Task: estimate the PBEsol ΔSCF on r²SCAN+rVV10 geometries result for an O atom (in CH2O2; bonded to C, and to Si of the surface) of reacted HCOOH (turned into C2H5O2 (with CH3 from the slab, on Si)) on amorphous SiO2 with a surface Si-CH3 density of 4.1 nm⁻² (at a coverage of 0.69/nm²) (remark: its lab check passed, but had no case like this; one small patch, and a learned potential made the glass; other products may be lower).
Answer: core-level O 1s binding energy (from the vacuum level of the adsorbate-free surface, calibrated to one measured line) 537.44 eV and core-level O 1s binding-energy shift (relative to the substrate's own line) 0.13 eV